DFT results

r²SCAN with semicore states gives an In atom (bonded to 5 O at 2.04 to 2.20 Å) in InGaZnO$_{4}$ in a low-density amorphous state at 4.75 g/cm³ (melt-quench model no. 6, without defects) (remark: such values missed their lab check, which had only other elements; a learned potential made the glass) a quadrupole coupling C_Q of ¹¹⁵In of -173 MHz.